Calculated properties

* WMoS2Se2 (P3m1, no. 156), Sb-on-Se substitution (Sb_Se) (next to 3 W), substituted fraction x = 1/8: r2SCAN+rVV10 (remark: doubtful: the moment doesn't fit the electron count, so bands are partly filled on this k-mesh) net magnetic moment of the simulation cell (spin only) 0.875 Bohr magnetons, largest single-site spin moment (m_max) 0.113 Bohr magnetons
* MgZnO2 (P3m1), N substituting for O (site 2 of 6), 4.17% N: LAK net magnetic moment of the simulation cell (spin only) 1 Bohr magnetons, largest single-site spin moment (m_max) 0.416 Bohr magnetons
* Pb2ZrTiO6 (Pmm2, no. 25), P-on-O substitution (P_O) (next to 2 Zr), P doping level: 8.33%: PBEsol+U (remark: doubtful) net magnetic moment of the simulation cell (spin only) 0.958 Bohr magnetons
* HfSnPtSe6 (P3m1, no. 156), neutral Sn vacancy (V_Sn), supercell of 36 atoms: PBE+D3(BJ) (remark: doubtful: the moment doesn't fit the electron count, so bands are partly filled on this k-mesh) net magnetic moment of the simulation cell (spin only) 0.665 Bohr magnetons, largest single-site spin moment (m_max) 0.143 Bohr magnetons
* MoS2, Fe-on-Mo substitution (Fe_Mo) in a sheet, Fe doping level: 14.3%: PW91 net magnetic moment of the simulation cell (spin only) 2 Bohr magnetons, largest single-site spin moment (m_max) 1.228 Bohr magnetons
* K3LiGe4 (Pnma, no. 62), Sr-on-K substitution (Sr_K) (16-fold site), substituted fraction x = 1/12: PBE (remark: doubtful) net magnetic moment of the simulation cell (spin only) 0.495 Bohr magnetons, largest single-site spin moment (m_max) 0.098 Bohr magnetons
* hexagonal CdH2O2, neutral Cd vacancy (V_Cd), supercell of 30 atoms: r2SCAN+rVV10 net magnetic moment of the simulation cell (spin only) 2 Bohr magnetons, largest single-site spin moment (m_max) 0.261 Bohr magnetons
* HfZrGe2O8 (C2, no. 5), In-on-Ge substitution (In_Ge) (site 2 of 2), substituted fraction x = 1/4: PBEsol (remark: doubtful: it relaxed to a cell whose proportions differ from the given one's by over 8%) net magnetic moment of the simulation cell (spin only) 1 Bohr magnetons, largest single-site spin moment (m_max) 0.086 Bohr magnetons
* Al3GaN4 (Pm-3m), neutral N vacancy (next to 6 Al), 32-atom cell: LDA (remark: doubtful) net magnetic moment of the simulation cell (spin only) 0.015 Bohr magnetons, largest single-site spin moment (m_max) 0.000 Bohr magnetons
* CdPtF6 (R-3, no. 148), In-on-Cd substitution (In_Cd), substituted fraction x = 1/4: r2SCAN (remark: doubtful) net magnetic moment of the simulation cell (spin only) 0.993 Bohr magnetons
* Ba4Nb2O9 (P63/m, no. 176), neutral Ba vacancy (V_Ba) (site 3 of 3), supercell of 30 atoms: PBE net magnetic moment of the simulation cell (spin only) 2 Bohr magnetons, largest single-site spin moment (m_max) 0.227 Bohr magnetons
* antiperovskite Li3OCl, F-on-O substitution (F_O), substituted fraction x = 1/8: r2SCAN (remark: doubtful) net magnetic moment of the simulation cell (spin only) 0.109 Bohr magnetons, largest single-site spin moment (m_max) 0.000 Bohr magnetons
* PdBr2 (C2/c, no. 15), Te-on-Br substitution (Te_Br), Te doping level: 4.17%: PBEsol net magnetic moment of the simulation cell (spin only) 1 Bohr magnetons, largest single-site spin moment (m_max) 0.579 Bohr magnetons
* SiO2 (C2, no. 5), neutral Si vacancy (V_Si) (site 1 of 3), supercell of 24 atoms: PBEsol net magnetic moment of the simulation cell (spin only) 4.001 Bohr magnetons
* MnNiCl4 (Cmmm, no. 65), Li-on-Ni substitution (Li_Ni), substituted fraction x = 1/4: PBE net magnetic moment of the simulation cell (spin only) 13 Bohr magnetons, largest single-site spin moment (m_max) 4.220 Bohr magnetons
* YTaO4 (I-4m2), neutral O vacancy (next to 1 Ta and 2 Y), 30-atom cell: B3LYP (remark: doubtful) net magnetic moment of the simulation cell (spin only) 0.261 Bohr magnetons, largest single-site spin moment (m_max) 0.036 Bohr magnetons